orthorhombic BaYScO4 (Pnma)
functional: r²SCAN
Ba 5p orbital occupancy per atom: 5.9
Ba 5p-band center vs. VBM (occupied states): -10.84 eV
Y 4d orbital occupancy per atom: 1.2
Y 4d-band center vs. VBM (occupied states): -2.22 eV
Sc 3d orbital occupancy per atom: 1.3
Sc 3d-band center vs. VBM (occupied states): -2.27 eV

orthorhombic CsCdHfF7 (Cmcm)
functional: r²SCAN
F 2p orbital occupancy per atom: 5.7
F 2p-band center vs. VBM (occupied states): -1.84 eV

Rb2LaScS4 (P2/m)
functional: r2SCAN+rVV10
S 3p orbital occupancy per atom: 5.0
S 3p-band center vs. VBM (occupied states): -1.39 eV

monoclinic BaLaI5 (P2_1/m)
functional: r2SCAN+rVV10
Ba 5p orbital occupancy per atom: 6.0
Ba 5p-band center vs. VBM (occupied states): -12.19 eV
La 5d orbital occupancy per atom: 1.8
La 4f orbital occupancy per atom: 0.2
La 4f-band center vs. VBM (occupied states): -1.29 eV
I 5p orbital occupancy per atom: 5.5

orthorhombic Rb2Pd3S4 (Fddd)
functional: r²SCAN
Rb 4p orbital occupancy per atom: 6.0
Rb 4p-band center vs. VBM (occupied states): -11.12 eV
Pd 4d orbital occupancy per atom: 8.9
Pd 4d-band center vs. VBM (occupied states): -2.48 eV
S 3p orbital occupancy per atom: 4.7
S 3p-band center vs. VBM (occupied states): -2.90 eV

hexagonal TiIrSi (P-62m)
functional: r²SCAN
Ti 3d orbital occupancy per atom: 2.9
occupied Ti 3d band center relative to the Fermi level: -2.33 eV
Ir 5d orbital occupancy per atom: 8.0
occupied Ir 5d band center relative to the Fermi level: -3.89 eV
Si 3p orbital occupancy per atom: 3.1
occupied Si 3p band center relative to the Fermi level: -4.34 eV

CoPtAsO6 (P-31c)
functional: r2SCAN+U
As 4p orbital occupancy per atom: 1.1
occupied As 4p band center relative to the Fermi level: -6.34 eV
O 2p orbital occupancy per atom: 4.9
occupied O 2p band center relative to the Fermi level: -3.79 eV

triclinic Y4Hf3O12 (P-1)
functional: r²SCAN
Y 4d orbital occupancy per atom: 1.2
Y 4d-band center vs. VBM (occupied states): -2.37 eV
Hf 5d orbital occupancy per atom: 1.7
Hf 5d-band center vs. VBM (occupied states): -2.84 eV
O 2p orbital occupancy per atom: 4.9
O 2p-band center vs. VBM (occupied states): -1.79 eV

hexagonal ZrOsGe (P-62m)
functional: r²SCAN
Ge 4p orbital occupancy per atom: 3.0
occupied Ge 4p band center relative to the Fermi level: -4.03 eV

tetragonal Ti2FeIr2AuAl2 (P-4m2)
functional: r²SCAN
Au 5d orbital occupancy per atom: 9.5
occupied Au 5d band center relative to the Fermi level: -6.02 eV
Al 3p orbital occupancy per atom: 2.5
occupied Al 3p band center relative to the Fermi level: -4.14 eV

monoclinic C12H9ClN2O4S (Cc)
functional: r2SCAN+rVV10
N 2p orbital occupancy per atom: 2.9
N 2p-band center vs. VBM (occupied states): -6.10 eV
S 3p orbital occupancy per atom: 1.5
S 3p-band center vs. VBM (occupied states): -7.39 eV
Cl 3p orbital occupancy per atom: 5.0
Cl 3p-band center vs. VBM (occupied states): -2.69 eV

YbU(BO3)2 (R-3)
functional: r2SCAN+U
U 5f orbital occupancy per atom: 3.0
occupied U 5f band center relative to the Fermi level: -1.13 eV
B 2p orbital occupancy per atom: 1.0
occupied B 2p band center relative to the Fermi level: -7.55 eV
O 2p orbital occupancy per atom: 4.8
occupied O 2p band center relative to the Fermi level: -5.89 eV

monoclinic YIrZn11 (C2/m)
functional: r²SCAN
Y 4d orbital occupancy per atom: 2.9
occupied Y 4d band center relative to the Fermi level: -2.30 eV
Ir 5d orbital occupancy per atom: 8.6
occupied Ir 5d band center relative to the Fermi level: -2.86 eV
Zn 3d orbital occupancy per atom: 10
occupied Zn 3d band center relative to the Fermi level: -7.69 eV

tetragonal Mg5PdPt4 (P4/mmm)
functional: r²SCAN
Pd 4d orbital occupancy per atom: 9.6
occupied Pd 4d band center relative to the Fermi level: -3.16 eV
Pt 5d orbital occupancy per atom: 9.4
occupied Pt 5d band center relative to the Fermi level: -3.35 eV

VPt (Pmma)
functional: r²SCAN
V 3d orbital occupancy per atom: 3.9
occupied V 3d band center relative to the Fermi level: -1.96 eV
Pt 5d orbital occupancy per atom: 8.9
occupied Pt 5d band center relative to the Fermi level: -4.29 eV

orthorhombic La2Cu2Ge3 (Cmcm)
functional: r²SCAN
Ge 4s orbital occupancy per atom: 1.3
occupied Ge 4s band center relative to the Fermi level: -8.82 eV
Ge 4p orbital occupancy per atom: 2.9
occupied Ge 4p band center relative to the Fermi level: -2.89 eV

HfTi3Bi2As2 (P3m1)
functional: r²SCAN
Hf 5d orbital occupancy per atom: 3.2
occupied Hf 5d band center relative to the Fermi level: -2.83 eV
Ti 3d orbital occupancy per atom: 3.0
occupied Ti 3d band center relative to the Fermi level: -1.99 eV
Bi 6s orbital occupancy per atom: 1.7
occupied Bi 6s band center relative to the Fermi level: -11.26 eV

monoclinic KLuBeF6 (P2_1/m)
functional: r²SCAN
F 2p orbital occupancy per atom: 5.6
F 2p-band center vs. VBM (occupied states): -2.03 eV

Ti3V2W(PO4)6 (R3)
functional: r2SCAN+U
P 3p orbital occupancy per atom: 1.0
P 3p-band center vs. VBM (occupied states): -7.69 eV
O 2p orbital occupancy per atom: 5.0
O 2p-band center vs. VBM (occupied states): -5.45 eV

orthorhombic SrNH (Pnma)
functional: r²SCAN
N 2p orbital occupancy per atom: 4.7
N 2p-band center vs. VBM (occupied states): -1.62 eV
H 1s orbital occupancy per atom: 0.3
H 1s-band center vs. VBM (occupied states): -4.35 eV

monoclinic CeIn3Cl6 (P2_1/c)
functional: r2SCAN+U
Ce 5d orbital occupancy per atom: 1.5
Ce 4f orbital occupancy per atom: 1.2
Ce 4f-band center vs. VBM (occupied states): -0.18 eV
In 5s orbital occupancy per atom: 1.9
In 5s-band center vs. VBM (occupied states): -2.50 eV
In 5p orbital occupancy per atom: 0.7

hexagonal Ba4Nd4Zn3PtO15 (P6_3mc)
functional: r²SCAN
Ba 5p orbital occupancy per atom: 5.9
Ba 5p-band center vs. VBM (occupied states): -11.36 eV
Nd 5d orbital occupancy per atom: 1.3
Nd 5d-band center vs. VBM (occupied states): -2.86 eV
Zn 3d orbital occupancy per atom: 9.9
Zn 3d-band center vs. VBM (occupied states): -5.09 eV

monoclinic ZrNi3As2 (C2/m)
functional: r²SCAN
Zr 4d orbital occupancy per atom: 3.2
occupied Zr 4d band center relative to the Fermi level: -2.93 eV
Ni 3d orbital occupancy per atom: 8.9
occupied Ni 3d band center relative to the Fermi level: -2.29 eV
As 4s orbital occupancy per atom: 1.6
occupied As 4s band center relative to the Fermi level: -12.84 eV

orthorhombic Y2FeIrGa4 (Amm2)
functional: r²SCAN
Ga 4s orbital occupancy per atom: 1.1
occupied Ga 4s band center relative to the Fermi level: -6.79 eV
Ga 4p orbital occupancy per atom: 2.3
occupied Ga 4p band center relative to the Fermi level: -2.99 eV